{"compound": "H2O + Sn(OH)3(OSiF3) → SiF3(OH) + Sn(OH)4 (in water)", "system": "1 M undissociated species in pure water, implicit solvent only", "method": "DLPNO-CCSD(T)/CBS//B3LYP-D4 plus ωB97M-V/SMD solvation", "remark": "checked against only a few measurements", "G(products) − G(reactants) at 25 °C [kJ/mol]": 1.5}
{"compound": "amorphous form of In2O3", "system": "O atom (neighbours In at 2.15 Å (which has 6 O), In at 2.16 Å (5 O), In at 2.19 Å (5 O), In at 2.33 Å (4 O); 2.47 Å from the defect) at an O vacancy holding two H (charge 0; as two H on metals; the missing O was bonded to 4 In; nearest metals In at 2.0 Å, In at 2.2 Å, In at 2.3 Å, In at 2.4 Å and In at 3.3 Å)", "method": "r2SCAN", "remark": "such values missed their lab check; a learned potential made the glass", "¹⁷O quadrupolar coupling constant C_Q [MHz]": 2.47, "quadrupolar asymmetry parameter ηQ": 0.42}
{"compound": "clean a-Al2O3 slab", "system": "F atom (bonded to Al of the surface) of reacted CF2 (split into CF (on Al and O) and F (on Al)), 0.90 nm⁻² coverage", "method": "PBEsol ΔSCF on r2SCAN+rVV10 geometries", "remark": "not checked against measurements; one small patch, and a learned potential made the glass; other products may be lower", "F 1s BE shift (reference: F attached to C in CF2 vapor) [eV]": -5.31}
{"compound": "monoclinic HfO2", "space_group": "P21/c", "system": "complex of a W-for-Hf substitution and an O interstitial, charge +1, spin 1/2, about C1 symmetry, nucleus: O with 2 O at 2.03 to 2.25 Å and 3 Hf at 2.11 to 2.36 Å, part of the defect and with the most spin", "method": "HSE06", "remark": "this charge is never the stable one", "a_iso(¹⁷O) [MHz]": -59.3, "anisotropic part b of the ¹⁷O hyperfine interaction (A∥ = a_iso + 2b) [MHz]": -94.9, "nuclear quadrupole coupling constant of ¹⁷O [MHz]": -8.39, "electric field gradient asymmetry parameter": 0.23, "spin-up minus spin-down electron count in the atom's Voronoi cell [electrons]": 0.582, "l = 0 projected spin population in the atom's PAW sphere [electrons]": 0.011}
{"compound": "amorphous Ga-Zn oxide (Ga:Zn = 2:1)", "system": "O atom (bonded to 3 Ga; 2.65 Å from the defect) at interstitial H (charge -1; as H on metal; nearest metals Ga at 1.6 Å, Ga at 2.0 Å, Ga at 2.5 Å, Ga at 3.1 Å and Zn at 3.4 Å)", "method": "HSE06 on r2SCAN geometries", "remark": "such values missed their lab check; a learned potential made the glass; usually not the lowest form at this charge", "¹⁷O quadrupolar coupling constant C_Q [MHz]": 5.84}
{"compound": "L1₂ Al3Sc Σ11 (113)[1-10] symmetric tilt grain boundary with Cu replacing Al", "system": "0.9 solute atoms/nm²", "method": "LAK + Landauer transport", "remark": "the same calculation in r2SCAN missed its lab check on pure metals' clean boundaries; the solute hardly binds there; the solute's site lies off the boundary plane; may not be converged", "RA_doped − RA_clean [fΩ m²]": 0.050, "specific resistance [fΩ m²]": 1.82, "mean electron reflectivity [%]": 51.0, "Landauer conductance per unit area [×10¹⁵ S/m²]": 0.2798}
{"compound": "amorphous indium gallium zinc oxide with an atomic ratio of In:Ga:Zn = 2:1:1", "system": "O atom (of a hydroxyl; neighbours Ga at 1.89 Å (which has 4 O), Zn at 2.17 Å (5 O), In at 2.19 Å (5 O); H at 1.012 Å; 1.01 Å from the defect) at interstitial H (charge +1; as a hydroxyl; nearest metals Ga at 2.5 Å, In at 2.6 Å, In at 2.6 Å, Zn at 2.8 Å and In at 2.9 Å)", "method": "r2SCAN with a full core hole", "remark": "such values missed their lab check; a learned potential made the glass", "O K-edge XANES onset shift (same atom, with defect minus without) [eV]": 2.09, "defect-induced shift of the same atom's O K-edge absorption centroid [eV]": 1.31}
{"compound": "GaN", "system": "complex of a Mg-for-Ga substitution and a Ga monovacancy, μ_tot(q = +2) = 2 μB, μ_tot(q = +1) = 1 μB", "method": "HISS", "remark": "the same atoms are lower as another defect; this method missed its lab check", "(+2/+1) thermodynamic transition level above the valence band edge [eV]": 0.98, "(+2/+1) thermodynamic transition level below the conduction band edge [eV]": 3.08}
{"compound": "Mo((CH3)3CN)2(N(CH3)2)2* dissociating to Mo((CH3)3CN)2(N(CH3)2)* + N(CH3)2* on Mo(321) with θ(H) = 7.8 nm⁻²", "system": "surface cell area 1.67 nm²", "method": "r2SCAN+rVV10//rev-vdW-DF2", "remark": "the same calculation in rev-vdW-DF2 missed its lab check on clean surfaces' barriers; the barrier may be far too high, as the path may not begin at the reactant's lowest pose; the saddle has no imaginary mode on a rigid slab", "intrinsic activation energy of the surface step, from the adsorbed reactant [eV]": 0.35, "transition-state energy relative to the gas-phase reactant [eV]": -4.39, "change in transition-state energy from the clean surface, with both energies relative to the gas [eV]": 0.79}
{"compound": "4H-SiC", "space_group": "P63mc", "system": "complex of a P-for-C substitution and a vanadium-for-Si substitution, 4H polytype, charge +1, spin 1/2, on the quasi-cubic site of C and the quasi-cubic site of Si, about Cs symmetry, nucleus: P with 3 Si at 2.17 Å and 1 V at 2.31 Å, part of the defect, 2.31 Å from the atom with the most spin", "method": "DD-PBE0 on HSE06 geometries", "spin-up minus spin-down electron count in the atom's Voronoi cell [electrons]": 0.000}
{"compound": "Ge(110), with one H on each top Ge atom, after replacing 4.4 H per nm² by Br", "system": "removal of one surface atom as GeBr(g), 1.36 nm² cell", "method": "RPBE//r2SCAN+rVV10", "remark": "not checked against measurements; an upper bound", "energy required for removal at the least strongly held site found, any ligands being taken from the surface [eV]": 2.66}
{"compound": "cyclo[C(CH2CH3)CH2CH2CH2CH] adsorbed on Al-terminated Ni2Al3(10-11)", "method": "r2SCAN+rVV10//rev-vdW-DF2", "remark": "the same calculation in rev-vdW-DF2 missed its lab check", "E_ads (negative if bound) [eV]": -1.60, "E_form using CH4 gas and H2 gas as references [eV]": 5.05}
{"compound": "otherwise adsorbate-free GaAs(110) slab with an applied in-plane strain of +3.0%", "system": "reaction H* + H* → H2(g) (recombinative desorption) at two bonded surface atoms (Ga-H and As-H), 1.44 nm² surface cell", "method": "HSE06-D3(BJ)//r2SCAN+rVV10", "remark": "r2SCAN+rVV10 missed its lab check on barriers; a higher saddle may lie on the way", "E_act [eV]": 1.47, "Eb,rev referenced to the adsorbed products [eV]": 1.33}
{"compound": "N on Si's site near the interface of SiO2 on Si0.75Ge0.25(001) strained to Si", "system": "3.8 Å into the Si0.75Ge0.25 from interface 1", "method": "r2SCAN", "remark": "one site in one model; shallow levels aren't counted", "q(EF = E_VBM), Si0.75Ge0.25 [e]": 0.00, "stable charge state at the CBM of Si0.75Ge0.25 [e]": -1}
{"compound": "N_O in amorphous In-Ga oxide (In:Ga = 1:5)", "system": "averaged across sites", "method": "HISS", "remark": "a learned potential made the glass; not checked against measurements, and a related check on crystals missed; a single hole may be bound too weakly", "(+1/0) thermodynamic transition level below the conduction band edge [eV]": 1.88, "(0/−1) thermodynamic transition level below the conduction band edge [eV]": 1.42, "(+1/0) thermodynamic transition level above the valence band edge [eV]": 2.28, "(0/−1) thermodynamic transition level above the valence band edge [eV]": 2.74}
{"compound": "the reaction Ti(CH3)Cl3* → Ti(CH2)Cl3* + H* on Si-terminated C54-TiSi2(111) precovered with 17.6 H per nm²", "system": "1.36 nm² cell", "method": "RPBE//rev-vdW-DF2", "remark": "the layer has a lower arrangement that the search missed; the surface itself rearranges; the layer rearranges into a higher form than its reference, and a lower one may exist; the search may have missed a lower arrangement of the layer; may include a further rebuilding of the surface", "transition-state energy relative to the gas-phase reactant [eV]": 2.82}